Computed values

* Hg2ZnTe3 in C2: PBE (remark: doubtful) b-axis lattice constant 4.869 Å
* Hf3SnSe8 (hafnium tin selenide) in #164, point defect v_Se× (next to 3 Hf), 36-atom host supercell, chemical potentials taken from the elemental phases: PBE+D3(BJ) formation energy E_f 2.00 eV
* TlGaSeTe(100) surface in #127, 8.5 Å thick film: HSE06@PBE calculated Eg^dir 1.575 eV
* W3MoSi8 (tungsten molybdenum silicide) in #65: PBEsol B0 230 GPa
* RbLaO2 (rubidium lanthanum oxide) in #166: HSE06@PBE calculated widest gap in the density of states around EF 5.000 eV, calculated energy gap between occupied and unoccupied states 5.000 eV
* Li4ClF3 in #221: PBEsol+D3 (remark: doubtful: it includes the strain energy of another functional's geometry) energy of mixing ΔE_mix (reference states: LiF and LiCl, both in space group Fm-3m) 172.7 meV/atom
* W2B (tungsten boride) in #140: LDA DOS within ~0.4 eV of EF 0.558 states/eV per atom
* ZrTiN2I2 in #25: PBE+D3(BJ) mean atomic volume 22.2 Å^3/atom
* Si4GeC3 in #215: LDA E_f 0.21 eV atom⁻¹
* MgO (magnesium oxide) in #225, (110) face, 22.5 Å thick film: PBE+D3(BJ) electron affinity χ 2.54 eV [measured: MgO (Fm-3m): electron affinity 1 eV]
* Hf2CN(110) surface in #123, 9.2 Å thick film: PBE electron work function 2.75 eV
* GeSiN2O in P21, (100) surface, 19.2 Å film: HSE03 calculated VBM–CBM gap 4.19 eV
* MgZnO2 (magnesium zinc oxide) in #59, point defect F_O (next to 2 Mg and 4 Zn), -2% (010) epitaxial strain, dopant fraction 1/16: SevenNet-l3i5+D3(BJ) (machine-learned potential) ΔE_sub 0.99 eV
* In4GaP5 (indium gallium phosphide) in #44: PET-OMat-S (machine-learned potential) G_Hill 33.58 GPa, modulus of elasticity (Hill average) 85.13 GPa, polycrystalline Poisson's ratio ν (Hill average) 0.268, empirically estimated Vickers hardness 5.070 GPa, polycrystalline longitudinal sound velocity 4.850 km s⁻¹, isotropic aggregate VS 2.732 km s⁻¹
* Fe3CoB2 (iron cobalt boride) in #42, point defect Mn_Fe (next to 4 B, 3 Co and 8 Fe), 16.7% Mn-doped, +1.6% (010) epitaxial strain ({110} in tetragonal indexing): PBE DOS within ~0.4 eV of EF 0.853 states/eV per atom, degree of spin polarisation around EF 0.27 %, total spin moment per cell 11.17 Bohr magnetons, largest single-site spin moment (m_max) 1.762 Bohr magnetons
* Au, (111)-cut slab, around 12 Å in thickness: AM05 electron work function 5.27 eV